According to DFT-r2SCAN, MgV2Rh3Sb3 (#9) has a calculated minimum direct band gap with spin-orbit coupling of 0.56 eV.

At the r2SCAN+rVV10 level, BaSr3Sb2O (#107) shows a calculated minimum direct band gap with spin-orbit coupling of 0.90 eV.

At the r2SCAN+rVV10 level, Ag2Hg7P8I6 (#12) shows a calculated minimum direct band gap with spin-orbit coupling of 0.97 eV.

At the DFT-r2SCAN level, Hf3Ni3As4 (I-43d) shows a calculated minimum direct band gap with spin-orbit coupling of 1.13 eV.

At the r2SCAN+rVV10 level, TlLaOSe (C2/m) shows a calculated minimum direct band gap with spin-orbit coupling of 1.41 eV.

At the r2SCAN+rVV10 level, GeSbF5 (#1) shows a calculated minimum direct band gap with spin-orbit coupling of 4.72 eV.

At the DFT-r2SCAN level, VIrZn2 (#216) shows a calculated minimum direct band gap with spin-orbit coupling of 0.84 eV.

According to r2SCAN+rVV10, ZrW2O8 (P-3m1) has a calculated minimum direct band gap with spin-orbit coupling of 3.92 eV. As measured, ZrW2O8 (P213) has a band gap of 4.0 eV (powder).

At the r2SCAN+rVV10 level, Li2SrThSe4 (P2/m) shows a calculated minimum direct band gap with spin-orbit coupling of 1.97 eV.

According to r2SCAN+rVV10, Ca3BiP (#59) has a calculated minimum direct band gap with spin-orbit coupling of 0.68 eV.

According to r2SCAN+rVV10, Cu2HgI3Br (#8) has a calculated minimum direct band gap with spin-orbit coupling of 0.65 eV.

According to DFT-r2SCAN, La2Bi4O9 (#165) has a calculated minimum direct band gap with spin-orbit coupling of 2.25 eV.

According to r2SCAN+rVV10, Hg3SbI3 (#6) has a calculated minimum direct band gap with spin-orbit coupling of 0.62 eV.

According to r2SCAN+rVV10, LiAgI2Br6 (#2) has a calculated minimum direct band gap with spin-orbit coupling of 0.16 eV.

According to r2SCAN+rVV10, PbTiOF4 (Pbcm) has a calculated minimum direct band gap with spin-orbit coupling of 3.97 eV.

According to r2SCAN+rVV10, CsHgInBr4 (C2/m) has a calculated minimum direct band gap with spin-orbit coupling of 2.35 eV.

At the r2SCAN+rVV10 level, NaInTeS (#9) shows a calculated minimum direct band gap with spin-orbit coupling of 1.96 eV.

At the r2SCAN+rVV10 level, Rb4AgI2Br (#10) shows a calculated minimum direct band gap with spin-orbit coupling of 2.32 eV.

According to DFT-r2SCAN, TlBiCdF6 (P-31c) has a calculated minimum direct band gap with spin-orbit coupling of 4.05 eV.

At the r2SCAN+rVV10 level, ordered K1.5Li0.5ZrTe3 (#12) shows a calculated minimum direct band gap with spin-orbit coupling of 0.98 eV.

At the r2SCAN+rVV10 level, CsK2TlBr4 (#10) shows a calculated minimum direct band gap with spin-orbit coupling of 3.89 eV.

According to r2SCAN+rVV10, ordered Cs0.5Rb0.5HgCl3 (#15) has a calculated minimum direct band gap with spin-orbit coupling of 3.41 eV.

At the r2SCAN+rVV10 level, CaBi2Se4 (#63) shows a calculated minimum direct band gap with spin-orbit coupling of 0.22 eV.

At the r2SCAN+rVV10 level, SiICl2 (#12) shows a calculated minimum direct band gap with spin-orbit coupling of 3.95 eV.